Calculated properties

With r2SCAN meta-GGA, we obtain for the (110) face of Ca₄YSe₅ (space group I4/mmm) (11.6 Å thick) a ⟨dNN⟩ of 2.882 Å, a film thickness t from the outermost nuclear positions of 9.025 Å and a closest atom–atom distance of 2.724 Å.
With r2SCAN meta-GGA, we obtain for the (100) face of CeOsSi₃ (space group I4mm) (10.4 Å thick) a ⟨dNN⟩ of 2.485 Å, a film thickness t from the outermost nuclear positions of 8.471 Å and a closest atom–atom distance of 2.292 Å.
With r2SCAN meta-GGA, we obtain for the (10-10) surface of ScO (space group R-3m) (9.5 Å film) a ⟨dNN⟩ of 2.030 Å, a film thickness t from the outermost nuclear positions of 9.524 Å and a closest atom–atom distance of 1.934 Å.
Calculations on the (010) surface of FeCo6Ga3 (space group P21/m) (4.0 Å film) with r2SCAN meta-GGA yield a ⟨dNN⟩ of 2.376 Å, a film thickness t from the outermost nuclear positions of 2.579 Å and a closest atom–atom distance of 2.310 Å.
With DFT (PBEsol), we obtain for the (100) face of NpAsTe (space group P4/nmm) (10.1 Å thick) a ⟨dNN⟩ of 2.908 Å, a film thickness t from the outermost nuclear positions of 8.520 Å and a closest atom–atom distance of 2.722 Å.
With HSE06 hybrid DFT, we obtain for the (010) face of Cs₂BeO₂ (space group C2/m) (5.9 Å thick) a ⟨dNN⟩ of 2.013 Å, a film thickness t from the outermost nuclear positions of 3.406 Å and a closest atom–atom distance of 1.505 Å.
With r2SCAN+rVV10, we obtain for a sheet of Sn₄PtS₃Se₇ (space group Cm) (1L) a ⟨dNN⟩ of 2.576 Å, a z_max − z_min of the atomic positions of 3.228 Å, a length of lattice vector a of 3.749 Å and a b lattice parameter of 32.25 Å.
Calculations on the (101) face of Nb₅Mo₄Al (space group P4/mmm) (9.5 Å thick) with r2SCAN meta-GGA yield a ⟨dNN⟩ of 2.668 Å, a film thickness t from the outermost nuclear positions of 8.763 Å and a closest atom–atom distance of 2.530 Å.